Simulation summary

## bixbyite In2O3 in Ia-3, Sn on In's site next to a vacancy of In, charge -1, spin 1/2, on the In site with 6 O at a mean 2.18 Å and the In site with 6 O at a mean 2.19 Å, about C1 symmetry
hybrid DFT (HSE06) results
remark: this charge is never the stable one
integrated spin density summed over all In sites: -0.02 electrons
integrated spin density summed over all O sites: 1.02 electrons
integrated spin density summed over all Sn sites: 0.00 electrons